{"formula": "interstitial C at the Σ9 (114)[1-10] symmetric tilt grain boundary in bcc Mo", "case": "one C atom per 0.21 nm² of boundary, pulled along its normal at 0 K with the lateral lattice held, 36-site bicrystal 4.5 Å across at its narrowest with boundaries 14 Å apart, strain counted from the clean bicrystal's length, tension positive", "xc": "PBEsol", "σnn(ε = 18%) [GPa]": 38.5, "σnn(ε = 18.75%) [GPa]": 38.9}
{"formula": "amorphous InGaZnO4 (cooled at 3 K/ps)", "case": "Ga atom (neighbours O at 1.79, 1.83 and 1.89 Å; H at 1.58 Å; nearest metal Zn at 2.90 Å; 1.58 Å from the defect) at interstitial H (charge -1; as H on metal; nearest metals Ga at 1.6 Å, Zn at 2.0 Å, Ga at 2.7 Å, Ga at 2.8 Å and Zn at 3.0 Å)", "xc": "HSE06 on r2SCAN geometries", "remark": "such values missed their lab check; a learned potential made the glass; usually not the lowest form at this charge", "⁷¹Ga quadrupolar coupling constant C_Q [MHz]": 21.6, "asymmetry parameter η of the electric field gradient tensor": 0.87}
{"formula": "vacancy-compensated La-doped HfO2 (monoclinic, P21/c) with 6.25% La on cation sites and 1.56% vacancies on O sites", "case": "polar-phase (001) in-plane lattice, ε∥ = -3%, this phase in its lowest-energy epitaxial orientation, single quasirandom Hf30La2O63 supercell", "xc": "PBEsol", "remark": "not checked against measurements", "shortest axis of the pseudocubic unit cell [Å]": 4.892, "intermediate edge length of the pseudocubic cell [Å]": 5.101, "length of the longest pseudocubic cell edge [Å]": 5.400}
{"formula": "two H trapped at one O vacancy in amorphous In–Ga–Zn–O with an In:Ga:Zn cation ratio of 10:1:1", "xc": "HSE06", "remark": "a learned potential made the glass; not checked against measurements; a larger cell would probably lower r2SCAN's barrier at most sites", "std. dev. over sites of the lowest activation energy Ea for forming H2 from two metal–hydrogen bonds in one step (charge 0) [eV]": 0.35}
{"formula": "O-for-N substitution in the TiN(001)/a-Ta2O5/TiN(001) stack (excess O: 5.2 nm⁻²)", "case": "site in the electrode's interface layer (interface 1), CN(Ti) = 5, 8.6×10¹³ cm⁻²", "xc": "r²SCAN", "remark": "one site in one model; only its sign was checked against measurements", "change in the barrier to electrons at the gate electrode (positive when the effective work function goes up) [eV]": -0.01}
{"formula": "defect complex of an oxygen vacancy and an added nitrogen atom near the a-Al2O3/a-InGa3Zn2O8 heterointerface", "case": "1.1 Å deep in a-InGa3Zn2O8, measured from interface 1", "xc": "HISS", "remark": "one site in one model; a lower structure may be missing; includes a wider rearrangement of the stack; not checked against measurements", "binding energy with respect to atomic N (positive = exothermic binding), q = +2 → +2 [eV]": 2.23}
{"formula": "hydroxylated wurtzite ZnO(0001) (5.6 bridging OH/nm²)", "case": "surface O atom (bonded to H and 2 Zn; accepting an H bond from O; 0.3 Å above the adsorbate-free surface's top heavy atom) beside reacted acetylacetone (enol) (split into C5H7O2 (on Zn) and H (on O)), adsorption density 0.92 nm⁻²", "xc": "r2SCAN ΔSCF on r2SCAN+rVV10 geometries", "remark": "the slab has an unscreened polarization field; the slab's own field lowers the top's lines by roughly 0.2 eV against the substrate's; other products may be lower", "binding energy Eb of the oxygen 1s level with respect to the vacuum level of the surface without adsorbates (calibrated to one measured line) [eV]": 534.69, "O 1s BE shift from the substrate signal [eV]": 1.41, "initial-state contribution to the O 1s core-level shift relative to the substrate peak [eV]": 0.31}
{"formula": "the gas-phase dissociative ionization e⁻ + Si2HCl5 → SiHCl2SiCl2⁺ + Cl + 2 e⁻", "case": "parent molecule: pentachlorodisilane", "xc": "B2GP-PLYP-D3(BJ)//ωB97X-D3(BJ)", "remark": "not checked against measurements", "thermochemical onset at 0 K [eV]": 11.97}
{"formula": "indium gallium oxide (amorphous, 3 In per 1 Ga)", "case": "In atom (neighbours O at 2.17, 2.20, 2.23, 2.27, 2.30 and 2.39 Å; H at 1.97 Å; nearest metal In at 3.28 Å; 1.97 Å from the defect) at an O vacancy holding two H (charge 0; as two H on metals; the missing O was bonded to 3 In; nearest metals In at 1.9 Å, In at 2.1 Å, In at 2.1 Å, In at 3.7 Å and In at 3.7 Å)", "xc": "LAK ΔSCF on r2SCAN geometries", "remark": "not checked against measurements; a learned potential made the glass", "XPS chemical shift ΔEb of the In 3d level relative to its mean in the defect-free film [eV]": 0.20}
{"formula": "tetragonal HfSiO4", "sg": "I4_1/amd", "case": "aluminum replacing silicon (Al_Si), charge -1, D2d symmetry, atom: the defect's Al, with 4 O as neighbours", "xc": "r²SCAN", "single-atom spring constant k_max along the stiffest direction with all other atoms clamped [eV/Å²]": 45.2, "middle eigenvalue of the on-site force-constant matrix with all other atoms held fixed [eV/Å²]": 26.2, "on-site IFC (softest axis, other atoms fixed) [eV/Å²]": 26.2}
{"formula": "ZrO2, antipolar o-phase (Pbca), Mo on 12.5% and compensating vacancies on 6.25% of cation sites", "case": "no applied stress, one SQS realization with cell contents Zr26Mo4O64", "xc": "PBEsol", "remark": "not checked against measurements", "energy relative to the polar orthorhombic Pca2_1 phase [meV per formula unit]": 15.1}
{"formula": "gaseous MeC≡CMe", "case": "name: 2-butyne", "xc": "binary-encounter-Bethe (BEB) theory on Hartree-Fock orbitals with an ωB97M-V threshold", "remark": "not checked against measurements", "Maxwellian EII rate coefficient at kT_e = 2 eV [m³/s]": 3.4e-16, "Maxwellian EII rate coefficient at kT_e = 3 eV [m³/s]": 2.4e-15, "Maxwellian EII rate coefficient at kT_e = 5 eV [m³/s]": 1.4e-14, "Maxwellian EII rate coefficient at kT_e = 10 eV [m³/s]": 6.9e-14}
{"formula": "subsurface interstitial B under the Ta(110) surface", "case": "1.6 B atoms/nm², most stable site 2.15 to 4.3 Å deep", "xc": "r2SCAN+rVV10 on rescaled rev-vdW-DF2 geometries", "remark": "the same calculation in rev-vdW-DF2 missed its lab check on pure metals", "B absorption energy E_abs referenced to gas-phase BH3 − 3/2 H2 (negative values are exothermic) [eV]": -1.04, "E_rel with respect to B_ads [eV]": 0.19}
{"formula": "reaction Al(C2H5)(MeCp)* → Al(MeCp)* + C2H5* on Al/Sc-terminated Al3Sc(111)", "xc": "RPBE//rev-vdW-DF2", "forward activation barrier from the adsorbed reactant [eV]": 0.56}
{"formula": "the aqueous cleavage of the Si-N bond of Si(NHSiH3)2(NH2)-NH2 (a cluster model of silicon nitride) by OH⁻", "case": "3 further explicit waters, etchant at 1 mol/L, associative path", "xc": "LC-ωPBE-D3(BJ)/SMD//B3LYP-D4", "remark": "this method missed its lab check; in ωB97M-V/SMD it lies below a neighboring minimum, so is no barrier from that side", "G_rel of the 2nd TS (H transfer, 25 °C, reference: reactants at infinite separation) [kJ mol⁻¹]": 38.9, "free energy of the third transition state (Si-N bond breaking) with respect to the isolated reactants at 25 °C [kJ mol⁻¹]": 18.0}
{"formula": "In2O3 (Ia-3) with Si on 6.25% of the In sites (1.9×10²¹ cm⁻³)", "case": "periodic array of neutral dopants, site beside 6 O, at the undoped r2SCAN lattice, site symmetry -3, no spin-orbit coupling", "xc": "HSE06 on r2SCAN geometries", "remark": "not checked against measurements; another form is close in energy, and other methods may prefer it", "band velocity at the Fermi surface normalized to the undoped band's (corrected for the dopant array's band folding)": 1, "Fermi-surface spectral weight of the unfolded band [%]": 93, "silicon admixture in the band at the Fermi energy [%]": 1.3, "band weight on replaced host atom (undoped, at FS) [%]": 3.4}
{"formula": "Al(110) slab, initially bare, with H surface coverage of 8.9 atoms per square nanometre", "case": "reaction 1/2 H2(g) → H(surface), 0.90 nm^2 surface supercell", "xc": "r2SCAN+rVV10", "remark": "this method missed its lab check; a rebuilt layer, which a real surface needn't reach", "cumulative average reaction energy up to this coverage, starting from zero [eV]": -0.03, "average reaction energy from 6.7 per nm² to this coverage [eV]": -0.01}
{"formula": "4H-SiC", "case": "hydrogen–carbon complex (H_i–C_Si), 4H polytype, charge -1, on the Si site with 4 C at 1.88 to 1.89 Å, atom: Si with 4 C at 1.78 to 1.92 Å, 2.6 Å from the defect", "xc": "r²SCAN", "ground-state Bader charge of Si [e]": 2.75, "Si Bader charge variation ΔQ with respect to the perfect lattice [e]": 0.02}
{"formula": "gas-phase reaction Sb(OEt)3 → Sb(OEt)2 + OEt", "xc": "ωB97M-V//PBE0-D3(BJ)", "remark": "not checked against measurements", "bond dissociation energy at 298 K (as an enthalpy) [kJ mol⁻¹]": 316.0, "reaction free energy at 298 K and 1 bar [kJ mol⁻¹]": 259, "reaction free energy at 500 K and 1 bar [kJ mol⁻¹]": 219, "reaction free energy at 700 K and 1 bar [kJ mol⁻¹]": 179}
{"formula": "beta-Ga2O3", "sg": "C2/m", "case": "phosphorus replacing gallium (P_Ga), Ga(tet) site, charge state +2, excluding phonon-carrier scattering, isotropic average", "xc": "HSE06 (partly with r2SCAN force constants) + T-matrix and Boltzmann transport", "remark": "the same calculation in r2SCAN missed its lab check on dopants that give free carriers; the defect's scattering is probably a little low", "critical defect concentration for a 10% drop in κL at 300 K [per cm³]": 5.4e+19, "critical defect concentration for a 50% drop in κL at 300 K [per cm³]": 9.5e+20}
{"formula": "defect complex of an oxygen vacancy and an added nitrogen atom near the a-HfO2/a-InGaZn4O7 heterointerface", "case": "1.8 Å deep in a-InGaZn4O7, measured from interface 1", "xc": "r²SCAN", "remark": "one site in one model; a lower structure may be missing; includes a wider rearrangement of the stack; not checked against measurements", "passivation energy with respect to molecular N2 for EF at midgap of amorphous InGaZn4O7 (exothermic < 0) [eV]": 2.00, "ΔE_pass for NH3 → passivated defect + 3/2 H2, EF at midgap of a-InGaZn4O7 (negative = exothermic) [eV]": 2.99}
{"formula": "gas-phase dissociative ionization e⁻ + AlMe(AsH3) → AlMe⁺ + AsH3 + 2 e⁻", "xc": "B2GP-PLYP-D3(BJ)//ωB97X-D3(BJ)", "remark": "not checked against measurements", "thermochemical onset at 0 K [eV]": 7.79}
{"formula": "monoclinic (P21/c) ZrO2 with La on 3.12% of cation sites and Cl on 1.56% of anion sites", "case": "no applied stress, one SQS realization with cell contents Zr31LaO63Cl", "xc": "r2SCAN+rVV10", "effective coordination number around La": 6.0, "average length of bonds to La [Å]": 2.354, "effective coordination number around Zr": 6.7, "average length of bonds to Zr [Å]": 2.147, "effective coordination number around O": 3.4, "average length of bonds to O [Å]": 2.150}
{"formula": "C in place of one Rh atom 1.2 Å below the Rh(110) surface", "case": "C relaxes off the site", "xc": "BEEF-vdW on rescaled rev-vdW-DF2 geometries", "remark": "the same calculation in rev-vdW-DF2 missed its lab check on pure metals", "ΔEf(C_Rh) vs. CH4(g) − 2 H2(g) and solid Rh [eV]": 2.45, "seg. energy (ref. like site at depth 5.2 Å, negative favors this site) [eV]": -0.87}
{"formula": "BuNH2 adsorbed on amorphous SiO2 with 4.1 F per nm²", "case": "undissociated, 0.69 molecules/nm²", "xc": "RPBE-D3//r2SCAN+rVV10", "remark": "not checked against measurements; distant slab atoms move, so it may depend on the cell's size; one small patch, and a learned potential made the glass; the surface is metastable, as it has a lower form", "adsorption energy E_ads (negative = exothermic) [eV]": -0.70}
{"formula": "low-k organosilicate glass (SiCOH) with a 2:3 CH3:Si ratio (Si27C18O45H54 supercell)", "case": "one Ar atom, lowest-energy solute site in one amorphous cell, centred 3.14 Å from the nearest atom of the solute-free host, minimum solute–host separation r(Ar–H) = 3.19 Å", "xc": "PBE0-D3(BJ) on r2SCAN+rVV10 geometries", "remark": "not checked against measurements; the glass is a bond-switching model", "binding energy of the dissolved species in the host (free gas as zero, negative if bound) [eV]": -0.20}
{"formula": "m-HfO2", "case": "ruthenium replacing hafnium (Ru_Hf), charge 0, spin 1, about C1 symmetry, nucleus: O with 1 Ru at 1.98 Å and 2 Hf at 2.12 to 2.17 Å, 1.98 Å from the atom with the most spin", "xc": "HSE06", "p-projected spin magnetization within the atom's PAW sphere [electrons]": 0.068}
{"formula": "(10-10)-oriented hexagonal Ti5Si3 surface", "sg": "P6_3/mcm", "case": "outer planes as cut: Si2/Ti2/Ti2/Ti2Si2 at depths of 0.0/0.4/0.9/2.5 Å", "measured": "Ti5Si3 (P63/mcm): work function 3.71 eV", "xc": "optB88-vdW//rev-vdW-DF2", "remark": "not checked against measurements", "workfunction [eV]": 4.76}
{"formula": "Pca2_1 Hf0.5Zr0.5O2:(La,Al) with 3.12% La and 3.12% Al on the cation sublattice and 1.56% charge-compensating V_O on the O sublattice", "case": "no applied stress, one SQS realization with cell contents Hf15Zr15LaAlO63", "xc": "r2SCAN+rVV10", "effective coordination number around Al": 4.7, "average length of bonds to Al [Å]": 1.903, "effective coordination number around O": 3.3, "average length of bonds to O [Å]": 2.128}
{"formula": "the aqueous oxidation of the Ge-Ge bond of GeH2F-GeH3 (a cluster model of germanium) by H2O2", "case": "3 further explicit waters, etchant at 1 mol/L, multistep oxidation", "xc": "ωB97M-V/SMD//B3LYP-D4", "remark": "this method missed its lab check; the change with temperature is unreliable; ωB97M-V's barriers for Ge and SiGe are far above those from measured etch rates", "Δ‡G at 80 °C (greatest increase from the reactants or any preceding local minimum) [kJ mol⁻¹]": 140.2, "log₁₀(k_TST/s⁻¹) per bond (80 °C, [etchant] = 1 M)": -7.9}
{"formula": "adsorbate-free Si(100) with buckled Si-Si dimers in a p(2×2) arrangement", "case": "N atom (bonded to 2 C and Si, and to Si of the surface) of intact adsorbed SiH3(NEt2), adsorption density 0.85 nm⁻²", "xc": "HSE06 ΔSCF on r2SCAN+rVV10 geometries", "remark": "its lab check passed, but had no case like this; at best metastable, as a reacted form is lower", "binding energy Eb of the nitrogen 1s level with respect to the vacuum level of the surface without adsorbates (calibrated to one measured line) [eV]": 404.95}
{"formula": "amorphous indium gallium zinc oxide with an atomic ratio of In:Ga:Zn = 1:3:6", "case": "Zn atom (bonded to 5 O at 1.95 to 2.31 Å), no defects, quench #2", "xc": "r²SCAN", "remark": "such values missed their lab check; a learned potential made the glass; the sign means little, as η is near 1", "⁶⁷Zn quadrupole coupling constant (C_Q) [MHz]": -11.3, "asymmetry parameter η of the electric field gradient tensor": 0.92}